HSE06 run on orthorhombic Hf2 Ir1 O8 Ta1 (#35) finished: calculated minimum vertical band gap = 2.495 eV